Within mBEEF, the Sn_Sb defect in ScSbO4 [I4_1md] (1 out of 4) (remark: doubtful: it includes the strain energy of another functional's geometry) is found to have an energy of substitution of 1.32 eV.
Within r2SCAN meta-GGA, Sr2MnNi3Ge4 [C222] is found to have a near-Fermi-level density of states (DOS, window half-width ≈ 0.4 eV) of 0.550 states/eV per atom, a spin polarisation of the electronic states near the Fermi level of 3.88 % and a highest spin magnetic moment among all atomic sites of 3.730 Bohr magnetons.
Within SevenNet-l3i5 (machine-learned potential), a neutral Ca-on-Bi antisite in Ca5Bi3 [P63/mcm] (32-atom cell, Ca-rich) is found to have a defect formation energy of 0.60 eV.
CoNi5 [P-6m2] was studied in PET-OMat-S (machine-learned potential), where its lowest optical-branch frequency at the BZ center (negative for an imaginary mode) equals 67.97 cm^-1.
The Pb_Sn defect in SrLa2Sn2 [P4/mbm] (1 out of 12) was studied in r2SCAN+rVV10, where its energy of substitution equals 0.20 eV.
Au substituting for Cd (site 1 of 2) in CdHg2Te3 [Pm] (1 in 4) was studied in r2SCAN+SOC (remark: doubtful: it includes the strain energy of another functional's geometry), where its energy of substitution equals 1.35 eV.
The Cu_Ir defect in TaIrNiZn [I-4m2] (1 out of 8) was studied in r2SCAN meta-GGA, where its energy of substitution equals 1.84 eV.
The neutral V_Mo defect (site 1 of 3) in NbMo3S4Se4 [Pmm2] (supercell size: 24 atoms, reference: pure elements) was studied in HSE06+D3(BJ) (remark: doubtful: it includes the strain energy of another functional's geometry), where its defect formation energy equals 7.03 eV.